Calculated properties

* Ba3Rh2HfO9 (space group P-3m1), temperature: 300 K: r2SCAN meta-GGA cubic forces at classical thermal displacements percent of harmonic 17, four phonon percent of heat carrying phonons scattering 11, tunnelling percent of conductivity 9
* TlSe-type thallium indium ditelluride, negative charge carriers (e⁻): HSE06 + spin-orbit coupling highest power factor over relaxation time (300 K) 12 ×10¹⁰ W/(m K² s), highest power factor over relaxation time (600 K) 35 ×10¹⁰ W/(m K² s), highest power factor over relaxation time (900 K) 58 ×10¹⁰ W/(m K² s)
* DyCuW2O8 (space group P-1), holes: HSE06 hybrid DFT Seebeck coefficient at 600 K (doping 1e+18 per cm³) 734 μV/K, Seebeck coefficient at 600 K (doping 1e+19 per cm³) 536 μV/K, Seebeck coefficient at 600 K (doping 1e+20 per cm³) 340 μV/K, Seebeck coefficient at 600 K (doping 1e+21 per cm³) 153 μV/K
* Sr3SeS2 (space group P-3m1), holes: HSE06 + spin-orbit coupling highest power factor over relaxation time (300 K) 4.9 ×10¹⁰ W/(m K² s), highest power factor over relaxation time (600 K) 13 ×10¹⁰ W/(m K² s), highest power factor over relaxation time (900 K) 24 ×10¹⁰ W/(m K² s)
* silver nitrate (space group R3c): r2SCAN meta-GGA highest polar longitudinal frequency 1420 cm-1
* RbLi(NH2)2 (space group Pnma): r²SCAN and r²SCAN+rVV10 highest polar longitudinal frequency 3446 cm-1
* WC-type zirconium monotelluride, Zr 3d5/2: HSE06 hybrid DFT binding energy from the Fermi level 178.99 eV
* SrMgNi(PO4)2 (space group P-1), temperature: 600 K: r²SCAN+U frequency below which heat is carried in 100 nm grains (50%) 65 cm-1, frequency below which heat is carried in 100 nm grains (90%) 239 cm-1